First-principles data

| Formula | Case | Functional | Remark | ¹⁷O quadrupole coupling C_Q (eQV_zz/h) [MHz] | η (EFG) |
|---|---|---|---|---|---|
| melt-quenched amorphous InGaZnO4 (quench rate 270 K/ps) | O atom (bonded to 1 In, 1 Ga and 1 Zn; 3.83 Å from the defect) (the higher in coupling of 2 such) at an O vacancy (charge +2; the missing O was bonded to 2 In and 1 Zn; nearest metals Zn at 2.0 Å, In at 2.5 Å, In at 2.6 Å, Zn at 2.8 Å and Zn at 3.0 Å) | r2SCAN | such values missed their lab check; a learned potential made the glass; includes a lasting rearrangement of the glass | 5.02 | 0.56 |